| Crystal | Space group | Functional | Result |
|---|---|---|---|
| AgBO2 | C2/c | r²SCAN+rVV10 | mean net atomic charge of Ag from Bader analysis 0.65 e; mean net atomic charge of B from Bader analysis 2.42 e; mean net atomic charge of O from Bader analysis -1.53 e |
| C6H6NBr | P21/m | r²SCAN+rVV10 | mean net atomic charge of C from Bader analysis 0.18 e; mean net atomic charge of H from Bader analysis 0.06 e; mean net atomic charge of N from Bader analysis -1.32 e; mean net atomic charge of Br from Bader analysis -0.12 e |
| La4RuSb | P21/m | r²SCAN | mean net atomic charge of La from Bader analysis 0.97 e; mean net atomic charge of Ru from Bader analysis -2.08 e; mean net atomic charge of Sb from Bader analysis -1.79 e |
| TaCuGa | Amm2 | r²SCAN | mean net atomic charge of Ta from Bader analysis 0.73 e; mean net atomic charge of Cu from Bader analysis -0.45 e; mean net atomic charge of Ga from Bader analysis -0.28 e |
| Rb3HSe2O8 | C2/c | r²SCAN | mean net atomic charge of Rb from Bader analysis 0.90 e; mean net atomic charge of H from Bader analysis 0.63 e; mean net atomic charge of Se from Bader analysis 2.93 e; mean net atomic charge of O from Bader analysis -1.15 e |
| PdPtSe4 | C2/m | r²SCAN+rVV10 | mean net atomic charge of Pd from Bader analysis 0.28 e; mean net atomic charge of Pt from Bader analysis 0.15 e; mean net atomic charge of Se from Bader analysis -0.11 e |
| CsTlB2Cl8 | R-3 | r²SCAN+rVV10 | mean net atomic charge of Cs from Bader analysis 0.88 e; mean net atomic charge of Tl from Bader analysis 0.81 e; mean net atomic charge of B from Bader analysis 2.04 e; mean net atomic charge of Cl from Bader analysis -0.72 e |
| KSiSe3 | P-1 | r²SCAN+rVV10 | mean net atomic charge of K from Bader analysis 0.83 e; mean net atomic charge of Si from Bader analysis 2.19 e; mean net atomic charge of Se from Bader analysis -1.01 e |
| Ba2Sr6PdPt | Fm-3m | r²SCAN | mean net atomic charge of Pd from Bader analysis -2.45 e; mean net atomic charge of Pt from Bader analysis -2.69 e |
| Y2Cu2O5 | Pna21 | r²SCAN | mean net atomic charge of Y from Bader analysis 2.24 e; mean net atomic charge of Cu from Bader analysis 1.10 e; mean net atomic charge of O from Bader analysis -1.34 e |
| Fe4CoPt3 | I4/mmm | r²SCAN | mean net atomic charge of Fe from Bader analysis 0.68 e; mean net atomic charge of Co from Bader analysis 0.06 e; mean net atomic charge of Pt from Bader analysis -0.92 e |
| Ta5FeRu4 | P4/mmm | r²SCAN | mean net atomic charge of Ta from Bader analysis 1.11 e; mean net atomic charge of Fe from Bader analysis -0.68 e; mean net atomic charge of Ru from Bader analysis -1.22 e |
| Mg5O4(OH)2 | P-3m1 | r²SCAN+rVV10 | mean net atomic charge of Mg from Bader analysis 1.75 e; mean net atomic charge of O from Bader analysis -1.64 e; mean net atomic charge of H from Bader analysis 0.56 e |
| CaCuSi | Imm2 | r²SCAN | mean net atomic charge of Ca from Bader analysis 1.35 e; mean net atomic charge of Cu from Bader analysis -0.49 e; mean net atomic charge of Si from Bader analysis -0.86 e |
| Ba3TiAs4 | Pnma | r²SCAN+rVV10 | mean net atomic charge of Ba from Bader analysis 1.31 e; mean net atomic charge of Ti from Bader analysis 1.43 e; mean net atomic charge of As from Bader analysis -1.34 e |
| ScMg3Zr3 | P63/m | r²SCAN | mean net atomic charge of Sc from Bader analysis 1.10 e; mean net atomic charge of Mg from Bader analysis 1.02 e; mean net atomic charge of Zr from Bader analysis -1.39 e |
| C9H9BrN2O4 | P-1 | r²SCAN+rVV10 | mean net atomic charge of C from Bader analysis 0.55 e; mean net atomic charge of H from Bader analysis 0.32 e; mean net atomic charge of O from Bader analysis -1.25 e; mean net atomic charge of N from Bader analysis -1.35 e; mean net atomic charge of Br from Bader analysis -0.05 e |
| Pr2Sc3Si4 | Pnma | r²SCAN | mean net atomic charge of Pr from Bader analysis 1.34 e; mean net atomic charge of Sc from Bader analysis 1.48 e; mean net atomic charge of Si from Bader analysis -1.78 e |
| C14H18BrNOS | P21 | r²SCAN+rVV10 | mean net atomic charge of C from Bader analysis 0.11 e; mean net atomic charge of H from Bader analysis 0.06 e; mean net atomic charge of O from Bader analysis -1.25 e; mean net atomic charge of N from Bader analysis -1.31 e; mean net atomic charge of S from Bader analysis -0.01 e; mean net atomic charge of Br from Bader analysis -0.08 e |
| TlCuHgCl5 | C2/c | r²SCAN+U+rVV10 | mean net atomic charge of Tl from Bader analysis 0.79 e; mean net atomic charge of Cu from Bader analysis 0.99 e; mean net atomic charge of Hg from Bader analysis 0.97 e; mean net atomic charge of Cl from Bader analysis -0.55 e |
| TiRh6Zn5 | Cmmm | r²SCAN | mean net atomic charge of Ti from Bader analysis 1.57 e; mean net atomic charge of Rh from Bader analysis -0.61 e; mean net atomic charge of Zn from Bader analysis 0.42 e |
| Sn2SiS4 | Cm | r²SCAN+rVV10 | mean net atomic charge of Sn from Bader analysis 1.08 e; mean net atomic charge of Si from Bader analysis 2.67 e; mean net atomic charge of S from Bader analysis -1.21 e |
| Li3CaZn8 | P3m1 | r²SCAN | mean net atomic charge of Li from Bader analysis 0.87 e; mean net atomic charge of Ca from Bader analysis 1.30 e; mean net atomic charge of Zn from Bader analysis -0.49 e |
| RuSb | Pnma | r²SCAN | mean net atomic charge of Ru from Bader analysis -0.36 e; mean net atomic charge of Sb from Bader analysis 0.36 e |